Relaxed structures from a DFT study of these cases:
- P on Si's site with added H near the interface of HfO2/SiO2 on Si0.75Ge0.25(001) strained to Si
- P on Si's site near the interface of HfO2/SiO2 on Si0.75Ge0.25(001) strained to Si

They can include metastable forms and reference structures, such as a clean host or a free molecule. Learned potentials proposed many of the starting structures, and made any amorphous part.

A periodic cell (Ge22H4Hf33O130PSi99, net moment 1 μB), relaxed in HSE06:
289
Lattice="10.8885 0 0 0 10.8885 0 1.0626 -0.3853 38.1647" pbc="T T T"
O 2.839 2.758 0.123
O 8.31 8.133 0.171
Si 9.476 9.264 0.231
Si 4.046 3.849 0.255
Si 1.994 7.063 0.315
Si 4.063 9.393 0.314
Si 1.594 1.739 0.358
Si 7.206 6.978 0.431
Si 7.493 1.795 0.522
Si 9.128 3.561 0.526
Si 0.239 8.131 1.532
Ge 2.824 0.057 1.583
Si 5.669 2.762 1.647
Si 8.51 0.044 1.66
Si 3.065 5.504 1.653
Ge 5.581 8.176 1.655
Ge 0.059 2.746 1.791
Ge 8.301 5.386 1.771
Si 4.29 1.368 2.985
Ge 1.551 4.213 3.013
Si 9.808 6.785 3.002
Si 1.509 9.519 2.997
Ge 7.011 9.61 2.994
Si 4.328 6.798 3.13
Si 9.759 1.283 3.199
Si 6.908 4.084 3.161
Si 5.609 0.026 4.408
Ge 2.916 2.741 4.384
Si 8.342 2.708 4.442
Si 2.908 8.199 4.38
Ge 8.385 8.155 4.376
Si 0.206 5.499 4.465
Si 5.642 5.469 4.525
Si 0.251 10.836 4.489
Si 1.575 1.362 5.819
Si 6.97 1.362 5.767
Si 4.272 4.102 5.804
Si 9.729 4.091 5.793
Si 1.563 6.873 5.776
Si 4.263 9.537 5.8
Si 9.734 9.515 5.788
Si 7.024 6.805 5.852
Ge 8.343 -0.007 7.134
Si 2.957 0.05 7.168
Si 0.201 2.73 7.155
Ge 5.605 2.703 7.152
Ge 2.894 5.469 7.165
Si 8.411 5.467 7.172
Ge 11.051 8.145 7.179
Si 5.645 8.177 7.185
Si 9.727 1.364 8.524
Ge 6.988 4.123 8.526
P 4.318 6.81 8.541
Ge 1.55 9.581 8.527
Si 4.284 1.363 8.593
Si 1.526 4.1 8.568
Si 9.716 6.789 8.603
Si 6.995 9.53 8.578
Si 5.686 0.03 9.92
Si 11.019 0.005 9.896
Ge 8.346 2.695 9.935
Si 2.938 2.787 9.888
Si 11.077 5.439 9.94
Si 5.62 5.479 9.901
Ge 2.948 8.187 9.933
Si 8.362 8.185 9.929
Si 1.535 1.393 11.11
Si 4.286 4.128 11.326
Si 9.689 4.105 11.271
Si 1.555 6.784 11.306
Si 6.963 6.846 11.254
Si 9.689 9.55 11.335
Si 4.391 9.552 11.272
Si 6.995 1.337 11.384
Ge 2.939 0.086 12.464
Ge 11.043 2.65 12.527
Ge 8.301 5.465 12.648
Si 11.092 8.177 12.64
Si 5.647 2.739 12.716
Si 2.972 5.536 12.688
Ge 5.679 8.185 12.74
Si 8.33 -0.027 12.776
Si 1.632 9.586 13.846
Ge 1.552 4.071 13.858
Si 4.268 1.328 14.021
Si 9.755 1.311 14.047
Si 9.719 6.846 14.022
Si 6.964 4.098 14.125
Si 4.231 6.909 14.174
Ge 7.033 9.523 14.331
Si 2.631 2.496 15.199
Si 10.887 5.21 15.182
Si 0.537 0.17 15.267
Si 8.688 2.964 15.287
Si 3.252 8.775 15.319
Si 5.839 5.75 15.427
Si 5.043 10.425 15.35
Si 8.251 7.826 15.601
O 1.56 1.368 15.695
O 9.787 4.103 15.747
O 7.064 6.742 15.852
H 0.744 5.831 16.296
O 8.146 2.206 16.629
O 3.056 3.279 16.555
O 11.19 10.246 16.677
H 5.275 -0.023 16.756
O 2.479 8.662 16.794
O 5.14 5.385 16.853
O 8.903 8.055 17.097
Si 1.278 9.368 17.649
Si 7.857 2.706 18.139
Si 2.583 3.375 18.097
O 6.46 3.519 18.069
O 1.065 3.979 18.209
O 10.045 5.911 18.16
Si 5.312 4.636 18.264
Si 9.795 7.499 18.342
O 11.224 8.253 18.345
O 9.221 3.471 18.61
O 2.658 1.906 18.737
O 3.817 4.215 18.759
Si 10.5 4.482 18.79
O 1.957 10.268 18.81
O 7.49 1.476 19.095
O 5.938 5.559 19.44
Si 2.05 0.752 19.667
O 9.028 7.752 19.777
O 11.433 1.248 20.041
O 6.655 10.072 20.127
Si 7.525 0.542 20.4
O 10.71 4.697 20.365
O 9.112 0.241 20.622
O 2.912 0.574 21.015
Si 6.374 5.18 20.956
Si 10.38 1.018 21.217
O 7.814 4.526 21.24
Si 9.195 7.98 21.376
Hf 5.991 8.79 21.45
O 5.267 4.159 21.591
O 6.367 6.651 21.657
O 7.05 1.214 21.781
O 3.24 5.76 21.832
O 10.354 8.936 21.779
Hf 9.706 4.454 21.98
O 4.149 8.226 22.043
O 10.026 2.403 22.057
O 9.309 6.564 22.218
O 7.846 8.548 22.189
O 2.845 3.147 22.329
O 1.554 7.704 22.316
Si 3.879 4.369 22.354
O 11.041 0.272 22.496
Si 3.013 7.188 22.535
O 5.415 10.25 22.734
Hf 3.125 1.034 22.925
O 11.269 4.798 23.307
Hf 0.695 9.233 23.293
O 2.593 9.959 23.442
Hf 7.571 6.627 23.48
Hf 6.572 0.847 23.675
O 4.88 1.927 23.729
O 1.58 1.818 23.88
O 3.834 4.598 24.009
O 6.463 5.004 23.988
Hf 10.431 1.541 24.111
O 8.847 4.86 24.103
O 8.399 1.979 24.16
O 3.345 7.209 24.207
O 5.876 7.602 24.206
Hf 1.837 3.828 24.336
Hf 4.441 9.192 24.287
O 11.455 7.825 24.824
Hf 10.418 6.028 24.888
O 8.72 7.432 24.939
O 10.638 10.611 24.898
O 6.216 10.154 25.051
O 3.707 0.325 25.234
Hf 7.492 3.603 25.177
Hf 5.036 5.914 25.153
O 10.999 3.059 25.421
O 1.369 5.48 25.613
O 6.566 1.675 25.681
Hf 4.529 2.181 25.865
O 2.707 3.003 26.052
O 5.578 4.003 26.094
Hf 2.151 7.311 26.173
O 3.704 8.769 26.187
O 6.692 6.264 26.493
O 3.748 6.02 26.671
O 8.607 9.76 26.68
O 9.782 5.992 26.765
Hf 6.825 -0.249 26.912
Hf 8.298 7.573 26.941
O 1.456 0.768 27.024
O 1.278 9.115 27.037
Hf 10.526 10.423 26.953
O 7.98 3.747 27.073
Hf 3.018 10.464 27.076
O 9.928 1.45 27.209
Hf 0.934 2.705 27.322
O 4.689 0.896 27.51
O 6.503 8.822 27.725
Hf 6.507 4.913 28.061
O 1.935 6.892 28.229
O 9.972 7.926 28.182
O 7.256 1.135 28.34
O 10.382 3.908 28.364
Hf 8.869 2.492 28.544
O 2.239 3.777 28.484
O 4.905 3.678 28.636
Hf 3.375 5.462 28.657
O 8.023 6.167 28.708
Hf 9.955 5.853 28.908
O 5.214 6.394 29.009
O 2.771 9.708 29.04
O 10.62 10.32 29.033
Hf 0.829 8.503 29.141
Hf 5.592 1.875 29.366
O 0.918 1.862 29.527
O 7.295 3.458 29.574
Hf 5.768 8.331 29.556
O 5.402 10.48 29.814
O 3.728 1.502 30.063
O 11.06 6.93 30.276
O 9.262 1.859 30.431
Hf 2.354 2.964 30.368
O 2.89 5.098 30.541
O 7.377 8.211 30.543
Hf 10.89 0.477 30.747
Hf 3.607 10.36 30.689
O 9.542 4.634 30.925
O 0.9 9.348 31.049
O 4.415 8.478 31.064
O 5.854 2.485 31.412
Hf 7.927 3.23 31.565
O 1.945 0.836 31.768
O 1.065 3.676 31.832
Si 10.584 4.483 32.138
Si 7.715 8.4 32.108
O 3.513 3.381 32.227
O 7.076 4.91 32.259
Hf 11.162 7.856 32.311
O 9.882 0.088 32.444
O 2.4 7.205 32.428
O 9.174 7.838 32.364
O 7.469 9.943 32.493
Hf 2.518 5.178 32.625
Si 4.83 2.59 32.681
O 7.818 1.697 32.802
O 11.243 5.801 32.78
O 6.512 7.58 32.925
O 3.214 9.831 32.867
O 4.249 1.111 33.046
Si 8.415 0.239 33.096
O 4.736 5.945 33.113
Hf 4.059 7.944 33.13
Si 2.742 0.465 33.157
O 9.78 3.573 33.25
Si 6.384 5.932 33.264
O 5.425 3.298 34.024
O 11.184 8.7 34.108
O 1.921 0.774 34.475
O 2.445 5.193 34.586
O 8.27 0.055 34.719
O 7.189 5.835 34.679
Si 9.988 3.417 34.908
O 3.424 7.6 34.986
O 11.512 2.869 35.256
O 8.8 2.484 35.439
O 9.631 4.891 35.45
O 9.265 7.445 35.426
O 3.488 2.513 35.51
Si 10.759 8.12 35.542
Si 1.957 1.937 35.612
Si 5.112 2.771 35.551
Si 8.489 6.043 35.642
Si 2.449 6.44 35.61
Si 7.81 1.225 35.731
O 6.2 1.548 35.672
O 11.832 6.967 35.894
O 5.444 3.752 36.813
O 10.814 9.184 36.8
O 1.868 1.238 37.069
O 2.852 5.87 37.081
O 7.873 5.971 37.141
O 8.114 0.768 37.24
H 5.776 9.582 37.272
H 10.678 3.607 37.369
O 4 7.924 38.009

A periodic cell (Ge22H5Hf33O130PSi99), relaxed in r2SCAN:
290
Lattice="10.8885 0 0 0 10.8885 0 1.0626 -0.3853 38.1647" pbc="T T T"
O 2.845 2.767 0.083
O 8.316 8.139 0.131
Si 4.053 3.862 0.226
Si 9.482 9.274 0.202
Si 1.596 1.751 0.329
Si 2.006 7.058 0.29
Si 4.075 9.389 0.275
Si 7.211 6.983 0.404
Si 7.508 1.805 0.485
Si 9.147 3.575 0.483
Ge 2.829 0.053 1.535
Si 0.254 8.141 1.495
Si 8.519 0.056 1.636
Si 5.682 2.773 1.61
Si 3.073 5.507 1.638
Ge 5.594 8.186 1.63
Ge 8.311 5.392 1.734
Ge 0.069 2.758 1.767
Si 4.3 1.363 2.931
Ge 1.565 4.209 2.998
Si 9.824 6.789 2.956
Si 1.521 9.527 2.971
Ge 7.029 9.613 2.97
Si 6.919 4.095 3.133
Si 4.339 6.81 3.105
Si 9.767 1.298 3.177
Ge 2.936 2.721 4.346
Ge 8.421 8.16 4.337
Si 5.622 0.038 4.377
Si 8.347 2.718 4.432
Si 0.211 5.506 4.438
Si 2.916 8.205 4.367
Si 0.258 -0.039 4.474
Si 5.652 5.479 4.508
Si 1.589 1.371 5.807
Si 6.974 1.372 5.759
Si 4.264 4.09 5.764
Si 9.738 4.101 5.785
Si 7.059 6.834 5.807
Si 1.547 6.891 5.759
Si 9.741 9.524 5.776
Si 4.264 9.568 5.777
Ge 8.351 0.002 7.136
Ge 2.847 5.439 7.113
Si 5.692 8.238 7.132
Si 2.947 0.046 7.183
Si 0.211 2.736 7.16
Ge 5.609 2.718 7.152
Si 8.413 5.478 7.174
Ge 11.066 8.176 7.192
H 5.471 5.673 7.433
P 4.58 6.56 8.286
Si 9.752 1.352 8.534
Ge 7.022 4.101 8.541
Si 4.292 1.369 8.592
Si 1.527 4.109 8.585
Si 9.726 6.801 8.603
Ge 1.608 9.536 8.58
Si 7.001 9.55 8.591
Ge 3.069 8.056 9.846
Si 11.052 -0.014 9.915
Si 2.947 2.79 9.91
Si 8.363 8.186 9.95
Si 5.672 0.029 9.959
Ge 8.377 2.677 9.955
Si 5.674 5.434 9.983
Si 11.092 5.466 9.976
Si 1.543 1.398 11.143
Si 9.696 4.113 11.291
Si 1.587 6.843 11.305
Si 6.973 6.858 11.308
Si 4.333 9.528 11.262
Si 6.998 1.344 11.404
Si 4.283 4.125 11.376
Si 9.694 9.55 11.361
Ge 2.951 0.094 12.501
Ge 11.052 2.666 12.559
Ge 8.318 5.471 12.696
Si 2.954 5.552 12.712
Si 11.098 8.179 12.677
Si 8.329 -0.022 12.809
Si 5.655 2.737 12.764
Ge 5.66 8.214 12.759
Ge 1.558 4.078 13.9
Si 1.635 9.597 13.881
Si 4.275 1.328 14.068
Si 9.762 1.321 14.075
Si 9.734 6.852 14.072
Si 6.971 4.102 14.169
Si 4.229 6.915 14.194
Ge 7.028 9.527 14.363
Si 2.637 2.502 15.236
Si 10.904 5.215 15.237
Si 0.539 0.177 15.308
Si 8.702 2.968 15.329
Si 3.249 8.773 15.36
Si 5.045 10.425 15.406
Si 5.828 5.758 15.456
Si 8.245 7.829 15.63
O 1.564 1.375 15.75
O 9.803 4.104 15.809
O 7.057 6.745 15.896
H 0.777 5.836 16.342
O 3.071 3.294 16.586
O 8.164 2.192 16.665
O 11.179 10.246 16.715
H 5.276 -0.022 16.812
O 2.465 8.649 16.83
O 5.106 5.407 16.877
O 8.896 8.067 17.125
Si 1.266 9.36 17.686
Si 2.591 3.373 18.128
O 6.469 3.549 18.057
Si 7.852 2.712 18.166
O 1.065 3.967 18.233
O 10.028 5.901 18.17
Si 5.307 4.651 18.282
Si 9.781 7.491 18.366
O 11.212 8.245 18.386
O 9.223 3.458 18.658
O 2.681 1.896 18.754
O 3.821 4.216 18.802
Si 10.5 4.479 18.812
O 1.952 10.259 18.845
O 7.445 1.495 19.124
O 5.942 5.577 19.453
Si 2.059 0.751 19.69
O 8.997 7.733 19.796
O 11.446 1.273 20.053
O 6.659 10.067 20.143
Si 7.524 0.543 20.414
O 10.728 4.721 20.384
O 9.119 0.251 20.604
O 2.919 0.561 21.04
Si 6.383 5.183 20.964
Si 10.382 1.026 21.219
O 7.827 4.526 21.235
Si 9.191 7.985 21.39
Hf 5.994 8.793 21.472
O 5.28 4.149 21.594
O 6.379 6.654 21.672
O 10.362 8.946 21.749
O 7.066 1.209 21.805
O 3.247 5.748 21.823
Hf 9.712 4.456 21.989
O 4.144 8.222 22.046
O 10.023 2.41 22.064
O 9.317 6.573 22.242
O 7.851 8.566 22.218
O 2.848 3.132 22.326
O 1.544 7.687 22.312
Si 3.885 4.356 22.35
O 11.037 0.272 22.499
Si 3.008 7.175 22.531
O 5.387 10.269 22.736
Hf 3.142 1.024 22.949
O 11.287 4.806 23.306
Hf 0.688 9.225 23.286
Hf 7.576 6.628 23.494
O 2.579 9.945 23.452
Hf 6.573 0.841 23.694
O 4.897 1.949 23.744
O 1.585 1.804 23.894
O 3.836 4.59 24.009
O 6.465 4.998 23.979
Hf 10.429 1.53 24.119
O 8.855 4.854 24.111
O 8.402 1.971 24.166
O 3.341 7.196 24.207
O 5.874 7.605 24.203
Hf 1.841 3.818 24.332
Hf 4.434 9.183 24.285
O 11.457 7.818 24.821
Hf 10.425 6.022 24.893
O 8.725 7.443 24.948
O 10.63 10.591 24.894
Hf 5.034 5.912 25.143
O 6.215 10.137 25.05
O 3.711 0.326 25.218
Hf 7.498 3.596 25.171
O 10.994 3.064 25.418
O 1.375 5.469 25.626
O 6.575 1.661 25.706
Hf 4.537 2.188 25.88
O 2.711 3 26.058
O 5.582 4.001 26.09
Hf 2.151 7.306 26.168
O 3.71 8.761 26.189
O 6.695 6.26 26.482
O 3.754 6.012 26.667
O 8.598 9.757 26.682
O 9.784 5.983 26.768
Hf 6.813 -0.257 26.915
Hf 8.293 7.574 26.942
Hf 10.517 10.408 26.948
O 1.45 0.764 27.008
O 1.275 9.108 27.028
O 7.991 3.745 27.064
Hf 3.015 10.462 27.063
O 9.919 1.441 27.19
Hf 0.934 2.703 27.314
O 4.686 0.877 27.512
O 6.488 8.804 27.715
Hf 6.504 4.903 28.05
O 1.938 6.891 28.229
O 9.968 7.932 28.179
O 7.261 1.12 28.349
O 10.385 3.901 28.359
Hf 8.871 2.482 28.535
O 2.236 3.778 28.477
O 4.899 3.655 28.612
Hf 3.373 5.459 28.65
O 8.017 6.159 28.707
Hf 9.95 5.842 28.908
O 5.218 6.375 29.006
O 2.765 9.707 29.025
O 10.614 10.321 29.032
Hf 0.828 8.499 29.135
Hf 5.593 1.867 29.361
O 0.919 1.854 29.505
Hf 5.76 8.314 29.546
O 7.293 3.456 29.56
O 5.404 10.47 29.817
O 3.724 1.493 30.053
O 11.062 6.924 30.272
O 9.272 1.867 30.43
Hf 2.352 2.955 30.356
O 2.9 5.099 30.537
O 7.377 8.19 30.524
Hf 10.894 0.477 30.742
Hf 3.601 10.348 30.677
O 9.531 4.653 30.892
O 4.397 8.455 31.045
O 0.914 9.348 31.044
O 5.845 2.491 31.395
Hf 7.923 3.229 31.55
O 1.942 0.842 31.759
O 1.048 3.674 31.807
Si 10.569 4.49 32.11
Si 7.704 8.391 32.093
O 3.495 3.366 32.227
O 7.067 4.915 32.227
Hf 11.157 7.855 32.298
O 9.875 0.079 32.433
O 2.385 7.198 32.416
O 9.165 7.83 32.361
O 7.455 9.939 32.465
Hf 2.505 5.17 32.613
Si 4.826 2.587 32.67
O 7.799 1.692 32.785
O 11.226 5.799 32.778
O 6.492 7.577 32.909
O 3.206 9.823 32.857
O 4.256 1.103 33.041
Si 8.401 0.232 33.076
Si 2.743 0.462 33.147
O 4.716 5.928 33.094
Hf 4.046 7.936 33.115
O 9.747 3.572 33.208
Si 6.366 5.924 33.242
O 5.435 3.307 34.002
O 11.192 8.708 34.089
O 1.919 0.767 34.464
O 2.429 5.173 34.576
O 8.255 0.048 34.7
O 7.177 5.825 34.656
Si 9.969 3.42 34.87
O 3.407 7.587 34.972
O 11.498 2.872 35.206
O 8.778 2.492 35.41
O 9.63 4.9 35.412
O 9.252 7.456 35.395
O 3.48 2.531 35.481
Si 5.107 2.784 35.529
Si 10.751 8.124 35.519
Si 1.947 1.951 35.583
Si 8.482 6.047 35.611
Si 2.43 6.425 35.597
Si 7.797 1.223 35.708
O 6.184 1.55 35.662
O 11.812 6.957 35.88
O 5.444 3.777 36.782
O 10.813 9.199 36.768
O 1.851 1.264 37.047
O 2.84 5.85 37.066
O 7.871 5.972 37.115
O 8.12 0.759 37.213
H 5.791 9.581 37.235
H 10.711 3.627 37.332
O 4.033 7.898 37.961

A periodic cell (Ge22H5Hf33O130PSi99), relaxed in r2SCAN:
290
Lattice="10.8885 0 0 0 10.8885 0 1.0626 -0.3853 38.1647" pbc="T T T"
O 2.833 2.767 0.085
O 8.296 8.133 0.13
Si 4.043 3.859 0.227
Si 9.463 9.266 0.204
Si 1.585 1.75 0.331
Si 1.983 7.058 0.299
Si 4.051 9.394 0.288
Si 7.192 6.976 0.402
Si 7.492 1.797 0.493
Si 9.13 3.568 0.492
Si 0.225 8.133 1.509
Si 8.503 0.045 1.64
Ge 2.812 0.062 1.555
Si 5.665 2.767 1.617
Si 3.063 5.506 1.637
Ge 5.573 8.176 1.626
Ge 8.288 5.386 1.738
Ge 0.056 2.751 1.768
Si 4.282 1.374 2.957
Ge 1.552 4.211 2.992
Si 9.786 6.787 2.974
Si 1.501 9.522 2.973
Ge 7.003 9.606 2.969
Si 6.905 4.084 3.14
Si 4.32 6.808 3.112
Si 9.754 1.289 3.177
Si 5.599 0.023 4.38
Ge 2.916 2.744 4.373
Si 8.338 2.709 4.431
Si 0.192 5.497 4.428
Si 2.901 8.208 4.369
Ge 8.367 8.15 4.363
Si 5.639 5.474 4.511
Si 0.24 10.838 4.476
Si 6.963 1.354 5.744
Si 1.534 6.876 5.741
Si 1.574 1.363 5.806
Si 4.263 4.111 5.8
Si 9.733 4.094 5.777
Si 4.273 9.534 5.79
Si 9.714 9.515 5.777
Si 7.018 6.803 5.852
Ge 8.326 -0.01 7.142
Ge 5.602 2.688 7.141
Ge 2.841 5.474 7.146
Si 2.957 0.047 7.166
Si 0.198 2.727 7.157
Si 8.403 5.447 7.177
Ge 11.034 8.141 7.177
Si 5.635 8.159 7.215
Si 9.731 1.352 8.531
Ge 7.027 4.042 8.521
P 4.201 6.859 8.511
Ge 1.539 9.58 8.522
Si 4.271 1.375 8.596
Si 1.526 4.09 8.58
Si 9.694 6.793 8.613
Si 6.992 9.523 8.599
H 6.668 6.656 8.668
Si 5.834 5.706 9.706
Si 5.683 0.042 9.938
Si 11.049 0.02 9.921
Si 2.984 2.836 9.925
Ge 8.359 2.659 9.969
Si 11.07 5.444 9.957
Ge 2.9 8.195 9.963
Si 8.377 8.205 9.979
Si 1.571 1.423 11.123
Si 4.408 4.245 11.246
Si 9.686 4.102 11.296
Si 1.547 6.778 11.343
Si 7.019 6.872 11.348
Si 4.385 9.549 11.282
Si 6.99 1.339 11.422
Si 9.711 9.564 11.365
Ge 2.949 0.097 12.492
Ge 11.065 2.663 12.55
Si 5.643 2.783 12.717
Si 3.008 5.522 12.681
Ge 8.328 5.46 12.725
Si 11.1 8.185 12.688
Si 8.337 -0.021 12.815
Ge 5.683 8.202 12.782
Ge 1.575 4.084 13.88
Si 1.649 9.597 13.881
Si 4.289 1.347 14.038
Si 9.773 1.325 14.07
Si 9.749 6.849 14.087
Si 6.971 4.087 14.176
Si 4.227 6.912 14.193
Ge 7.036 9.54 14.377
Si 2.644 2.502 15.22
Si 10.927 5.212 15.239
Si 0.546 0.178 15.303
Si 8.713 2.967 15.33
Si 3.263 8.78 15.361
Si 5.049 10.449 15.399
Si 5.835 5.757 15.452
Si 8.251 7.832 15.634
O 1.575 1.375 15.738
O 9.82 4.103 15.803
O 7.064 6.745 15.887
H 0.805 5.814 16.351
O 3.078 3.292 16.573
O 8.19 2.184 16.67
O 11.188 10.248 16.711
H 5.269 0.015 16.803
O 2.475 8.655 16.829
O 5.112 5.415 16.876
O 8.897 8.065 17.132
Si 1.272 9.362 17.684
O 6.487 3.556 18.038
Si 2.602 3.368 18.117
Si 7.866 2.713 18.164
O 1.077 3.965 18.233
O 10.04 5.9 18.168
Si 5.319 4.649 18.275
Si 9.789 7.488 18.367
O 11.219 8.245 18.381
O 2.688 1.89 18.741
O 9.235 3.458 18.662
O 3.835 4.205 18.792
Si 10.513 4.479 18.812
O 1.954 10.258 18.847
O 7.445 1.505 19.129
O 5.949 5.571 19.451
Si 2.066 0.752 19.687
O 9.007 7.729 19.797
O 0.567 1.28 20.053
O 6.667 10.069 20.143
Si 7.531 0.545 20.413
O 10.738 4.723 20.385
O 9.127 0.256 20.597
O 2.928 0.565 21.036
Si 6.387 5.182 20.964
Si 10.39 1.03 21.216
O 7.832 4.526 21.237
Si 9.196 7.984 21.391
Hf 5.999 8.794 21.471
O 5.284 4.149 21.595
O 6.382 6.654 21.67
O 7.074 1.207 21.807
O 3.251 5.749 21.823
O 10.364 8.949 21.75
Hf 9.719 4.458 21.988
O 4.148 8.222 22.044
O 10.028 2.411 22.064
O 9.323 6.574 22.244
O 7.855 8.564 22.216
O 2.851 3.133 22.325
O 1.548 7.689 22.31
Si 3.888 4.356 22.35
O 11.044 0.274 22.496
Si 3.012 7.176 22.53
O 5.392 10.268 22.736
Hf 3.146 1.025 22.946
O 11.291 4.807 23.306
Hf 0.692 9.226 23.286
O 2.584 9.947 23.449
Hf 7.579 6.626 23.493
Hf 6.577 0.841 23.695
O 4.9 1.948 23.743
O 1.589 1.805 23.894
O 3.838 4.591 24.009
O 6.467 4.998 23.979
Hf 10.433 1.531 24.117
O 8.858 4.854 24.111
O 8.406 1.971 24.168
O 3.343 7.197 24.206
O 5.877 7.605 24.202
Hf 1.844 3.819 24.333
Hf 4.437 9.183 24.285
O 11.46 7.819 24.82
Hf 10.426 6.023 24.892
O 8.726 7.442 24.948
O 10.633 10.592 24.893
Hf 5.036 5.913 25.144
O 6.218 10.137 25.051
O 3.713 0.326 25.218
Hf 7.501 3.596 25.172
O 10.996 3.063 25.417
O 1.376 5.47 25.627
O 6.577 1.661 25.706
Hf 4.539 2.187 25.88
O 2.714 3.001 26.058
O 5.585 4.001 26.09
Hf 2.153 7.306 26.169
O 3.712 8.761 26.188
O 6.696 6.26 26.483
O 3.756 6.012 26.667
O 8.6 9.757 26.682
O 9.786 5.983 26.768
Hf 6.816 -0.257 26.915
Hf 8.294 7.573 26.943
Hf 10.519 10.408 26.947
O 1.452 0.764 27.008
O 1.276 9.108 27.028
O 7.992 3.745 27.065
Hf 3.017 10.462 27.063
O 9.92 1.441 27.191
Hf 0.934 2.703 27.314
O 4.687 0.878 27.512
O 6.49 8.804 27.716
Hf 6.505 4.902 28.05
O 1.939 6.89 28.23
O 9.969 7.931 28.18
O 7.262 1.119 28.35
O 10.385 3.9 28.36
Hf 8.872 2.482 28.535
O 2.236 3.777 28.477
O 4.899 3.655 28.612
Hf 3.373 5.458 28.651
O 8.018 6.158 28.707
Hf 9.95 5.841 28.909
O 5.219 6.375 29.006
O 2.766 9.707 29.025
O 10.615 10.321 29.031
Hf 0.828 8.498 29.136
Hf 5.592 1.866 29.361
O 0.917 1.854 29.506
Hf 5.759 8.315 29.546
O 7.293 3.454 29.561
O 5.404 10.471 29.819
O 3.723 1.493 30.054
O 11.063 6.923 30.273
O 9.271 1.866 30.431
Hf 2.35 2.955 30.357
O 2.898 5.099 30.538
O 7.375 8.19 30.524
Hf 10.892 0.476 30.742
Hf 3.601 10.349 30.678
O 9.53 4.652 30.893
O 4.396 8.455 31.047
O 0.911 9.347 31.045
O 5.844 2.49 31.396
Hf 7.921 3.228 31.551
O 1.94 0.842 31.758
O 1.047 3.673 31.81
Si 10.568 4.489 32.112
Si 7.702 8.389 32.094
O 3.494 3.365 32.228
O 7.063 4.914 32.225
Hf 11.154 7.854 32.299
O 9.873 0.078 32.434
O 2.382 7.198 32.418
O 9.162 7.827 32.361
O 7.453 9.937 32.467
Hf 2.504 5.169 32.615
Si 4.824 2.586 32.67
O 7.798 1.69 32.786
O 11.224 5.798 32.78
O 6.489 7.575 32.909
O 3.203 9.822 32.858
O 4.253 1.102 33.042
Si 8.399 0.23 33.077
Si 2.74 0.461 33.146
O 4.713 5.928 33.093
Hf 4.044 7.936 33.116
O 9.745 3.57 33.21
Si 6.363 5.922 33.24
O 5.431 3.306 34.004
O 11.185 8.707 34.091
O 1.914 0.766 34.463
O 2.429 5.173 34.578
O 8.253 0.046 34.702
O 7.172 5.821 34.654
Si 9.965 3.417 34.872
O 3.405 7.587 34.974
O 11.493 2.87 35.21
O 8.774 2.489 35.413
O 9.625 4.897 35.414
O 9.245 7.452 35.396
O 3.475 2.528 35.482
Si 5.102 2.781 35.53
Si 10.744 8.12 35.52
Si 1.943 1.948 35.584
Si 8.475 6.042 35.611
Si 2.427 6.426 35.598
Si 7.792 1.221 35.71
O 6.179 1.546 35.662
O 11.807 6.956 35.879
O 5.438 3.772 36.785
O 10.802 9.192 36.772
O 1.845 1.259 37.047
O 2.834 5.854 37.07
O 7.86 5.963 37.112
O 8.11 0.757 37.216
H 5.763 9.584 37.245
H 10.691 3.619 37.339
O 3.99 7.918 37.98
